methylated amorphous SiO2 (a model of SiOCH), with 2.8 Si-CH3 and 1.4 OH per nm², reaction O-[C3H9Si]* + Ir(acac)3 → O-Ir(acac)2* + [C3H9Si]acac (Ir(acac)3 = tris(acetylacetonato)iridium) at a full inhibitor layer of (dimethylamino)trimethylsilane (bound by SiMe3(NMe2) + H* → SiC3H9* + C2H7N; 0.7 per nm²), 1.45 nm² cell
functional: optB88-vdW//r²SCAN+rVV10
remark: not checked against measurements; crowded by its periodic images; from a constrained structure, not a true saddle; one patch of a glass that a learned potential made; the slab may have a lower form
activation barrier relative to the adsorbed state: 4.24 eV

H-terminated Si(110) (one H per top-layer Si atom), reaction Si-H* + PCl3 → Si-Cl* + PHCl2, 1.25 nm² supercell
functional: ωB97M-V//r²SCAN+rVV10
remark: r2SCAN+rVV10 missed its lab check on barriers
activation barrier relative to the adsorbed state: 2.20 eV
transition-state energy referenced to the reactants at infinite separation: 1.84 eV